DFT results

| Crystal | Theory | Remark | Rh–V pair migration energy (Ru sites) [eV] |
|---|---|---|---|
| Rh diffusion in bulk hcp Ru | r2SCAN | this method missed its lab check | 2.40 |